Calculated properties

| crystal | space group | case | method | remark | result |
|---|---|---|---|---|---|
| Cu4Te5Se | Pmmn | - | r2SCAN | - | cell volume per atom 24.0 Å^3/atom |
| Ca2 O4 Pt1 | Pbam, No. 55 | - | r2SCAN | - | magnetic moment per atom 0.00 μ_B/atom |
| Ni2 Th1 Y2 | C2/m, No. 12 | - | r2SCAN | - | enthalpy of formation -0.32 eV/atom |
| Be5 Co1 Ni4 | R-3m, No. 166 | - | r2SCAN | - | density ρ 6.54 g/cc; formation energy with respect to competing phases 6 meV/atom; E_coh per atom 4.65 eV/atom; N(E_F) 0.19 per eV per atom |
| C10 F1 Si10 | P-3m1, No. 164 | (0001) face | r2SCAN+rVV10 | - | semilocal ionization energy 8.28 eV; electron affinity (semilocal DFT) 6.65 eV |
| Cd1 Hg1 S1 Se1 | I212121, No. 24 | - | r2SCAN+rVV10 | - | cell volume per atom 26.9 Å^3/atom |
| Ir1 Ni2 Pt2 | R-3m, No. 166 | - | r2SCAN | - | bulk modulus K 246 GPa |
| ordered W0.5Mo0.5O3 | P1, No. 1 | - | HSE06 | - | calculated band-gap energy 3.12 eV |
| Sc3Ge6SbTe12 | P-1 | (01-1) surface | r2SCAN | - | surface energy 0.24 J m-2 |
| Hf1 Mg2 O4 | P4122, No. 91 | - | HSE06 | - | calculated band-gap energy 6.59 eV |
| Co1 O7 Sn3 | P-1, No. 2 | - | r2SCAN | - | G 74 GPa; modulus of elasticity 196 GPa |
| C40 Si39 Ti1 | Pm, No. 6 | (100) face | r2SCAN | may be polar | surface energy 3.38 J m-2 |
| P2 Pt2 Se1 Si1 | Pca21, No. 29 | (010) face, slab: large | the study of adsorption in HSE06 (starting from r2SCAN+rVV10's structures) | - | ΔE_ads(CO) at the HSE06 level -1.09 eV |
| Ba4 Cs1 Ge3 | I4/mcm, No. 140 | (112) face | r2SCAN+rVV10 | - | surface energy 0.44 J m-2 |
| delafossite LaCuO2 | - | - | r2SCAN | - | VB1–VB2 splitting at the VBM 0.00 eV |
| Au3 Ca1 Cd2 | P63/mmc, No. 194 | (10-14) face | r2SCAN | perhaps lowered by a distortion | surface energy 0.78 J m-2 |